| Compound | Space group | Case | Functional | Result |
|---|---|---|---|---|
| BaLa2ZnTe4S | I4/mcm | - | DFT (r2SCAN) | E_f -1.65 eV atom⁻¹ |
| monoclinic SnPbAg₆Ge₆Si₂P₁₂ | Cm | - | hybrid DFT (HSE06) | theoretical energy gap 0.69 eV |
| trigonal WTiCl₆ | P3̄1m | - | r²SCAN+U+rVV10 | magnetization M 0.25 μ_B/atom |
| tetragonal TaCuSr₂O₆ | I4/m | - | r²SCAN+U | volume per atom 12.5 Å3/atom |
| trigonal Cd₃Te₂S | P31m | (101̄0) facet | DFT (r2SCAN) | ionization potential 5.64 eV |
| LiRh2Ga3 | P-3m1 | - | DFT-PBEsol | volume per atom 13.4 Å3/atom |
| zinc blende BePo | - | temperature: 300 | r²SCAN+rVV10 | κph ∥ c (300 K, BTE, r2SCAN) 53.58 W m-1 K-1 |
| monoclinic TaLuSr₂S₆ | P2₁/c | - | hybrid DFT (HSE06) | E_f -1.85 eV atom⁻¹ |